Computed values

hybrid DFT (HSE06) run on Mg4CuO5 in #87 finished: maximum site-projected spin moment = 0.771 Bohr magnetons
PBEsol+U run on Ba3NiS4 in R-3c finished: maximum site-projected spin moment = 1.266 Bohr magnetons
hybrid DFT (HSE06) run on K3ReC4N4O2 in #2, neutral oxygen monovacancy, 28-atom supercell (remark: doubtful: the result may have an error that comes from the set-up or the analysis) finished: maximum site-projected spin moment = 0.496 Bohr magnetons
ωB97X run on RbCl in #160, selenium on the chlorine site (site 2 of 2), substituted fraction x = 1/14 (remark: doubtful: differences from other cells or methods may come from unequal k-meshes, smearings or other settings) finished: maximum site-projected spin moment = 0.529 Bohr magnetons
LDA+U run on Li3VOF5 in #1 finished: maximum site-projected spin moment = 0.996 Bohr magnetons
DFT (PBEsol) run on FeGe11N12O6 in P1 finished: maximum site-projected spin moment = 2.769 Bohr magnetons
HISS run on CuAuO2 in #194, (10-10) face, film thickness 10.3 Å finished: maximum site-projected spin moment = 0.532 Bohr magnetons
DFT (r2SCAN) run on KRuTeO6 in P312, (11-20) surface, 5.2 Å film (remark: not the ground state) finished: maximum site-projected spin moment = 0.442 Bohr magnetons
HISS run on GdS2 in P21/c, (001) surface, 15.5 Å film finished: maximum site-projected spin moment = 7.012 Bohr magnetons
WC run on InMn2GaO6 in #146 finished: maximum site-projected spin moment = 4.269 Bohr magnetons
DFT (r2SCAN) run on CaPS3, carbon on the phosphorus site in a sheet, substituted fraction x = 1/6 (remark: doubtful: the cell's symmetry or starting geometry may have kept it from a lower structure) finished: maximum site-projected spin moment = 0.191 Bohr magnetons
DFT (PBEsol) run on Pu2Pt2In in P4/mbm, (100) surface, 3.8 Å film (remark: not the ground state; doubtful: the result may have an error that comes from the set-up or the analysis) finished: maximum site-projected spin moment = 4.986 Bohr magnetons
DFT (PBEsol) run on In2Al3PAs4 in #160, neutral aluminum monovacancy (next to 3 As and 1 P), 40-atom supercell finished: maximum site-projected spin moment = 0.290 Bohr magnetons
DFT (r2SCAN) run on Li4NbFe3O12 in #3 (remark: not the ground state) finished: maximum site-projected spin moment = 2.360 Bohr magnetons
PBEsol+SOC run on M-type GdTaO4 in C2/c, (110) surface, 4.8 Å film finished: maximum site-projected spin moment = 6.727 Bohr magnetons, maximum absolute local orbital moment = 0.018 Bohr magnetons
DFT (r2SCAN) run on SrSiO3 in Pm-3m, Ir substituting for Si, 1 in 8 (remark: doubtful: differences from other cells or methods may come from unequal k-meshes, smearings or other settings) finished: maximum site-projected spin moment = 0.431 Bohr magnetons
DFT (r2SCAN) run on tetragonal SrTiO3, rhenium on the titanium site, substituted fraction x = 1/8 (remark: doubtful) finished: maximum site-projected spin moment = 1.398 Bohr magnetons
SOGGA11 run on CuBS2 in I-42d, Bi substituting for Cu, 1 in 8 finished: maximum site-projected spin moment = 0.000 Bohr magnetons
rVV10 run on AsOF in #9, silicon on the arsenic site, substituted fraction x = 1/12 (remark: doubtful: differences from other cells or methods may come from unequal k-meshes, smearings or other settings) finished: maximum site-projected spin moment = 0.149 Bohr magnetons
r²SCAN+D3(BJ)-ATM run on VInF3 in #12, (010) face, film thickness 8.0 Å finished: maximum site-projected spin moment = 2.001 Bohr magnetons
DFT (r2SCAN) run on BiCrF6 in #148 finished: maximum site-projected spin moment = 2.845 Bohr magnetons
hybrid DFT (HSE06) run on Fe2P2O7 in P21/c, (010) surface, 4.9 Å film finished: maximum site-projected spin moment = 3.575 Bohr magnetons
hybrid DFT (HSE06) run on L12 CrPt3, germanium on the chromium site, substituted fraction x = 1/8 finished: maximum site-projected spin moment = 3.456 Bohr magnetons
DFT (PBEsol) run on MgVO3 in #63, (110) face, film thickness 4.7 Å finished: maximum site-projected spin moment = 0.568 Bohr magnetons
HISS run on Al2V2O7 in C2/c, (001) surface, 4.8 Å film finished: maximum site-projected spin moment = 0.819 Bohr magnetons
DFT (r2SCAN) run on H4MnAs3NS6 in R3 finished: maximum site-projected spin moment = 4.441 Bohr magnetons
HSEsol run on AgNiO2, (001) film, film thickness ~7 Å, plane indexed on the ordered lattice, Au replacing the outermost Ag atoms finished: maximum site-projected spin moment = 1.137 Bohr magnetons
r²SCAN+D4 run on CdZn7O8 in P3m1, neutral Zn vacancy (site 3 of 7), 48-atom cell finished: maximum site-projected spin moment = 0.393 Bohr magnetons
DFT (LDA) run on Sr2VInAl2S8 in #111 finished: maximum site-projected spin moment = 1.754 Bohr magnetons
hybrid DFT (HSE06) run on CrAsTe in #29, (100) face, film thickness 6.3 Å finished: maximum site-projected spin moment = 3.375 Bohr magnetons
r²SCAN+rVV10 run on ScCr2AlS6 in R3 finished: maximum site-projected spin moment = 2.888 Bohr magnetons
DFT (r2SCAN) run on orthorhombic GdAlO3, (100) face, film thickness 5.3 Å finished: maximum site-projected spin moment = 6.912 Bohr magnetons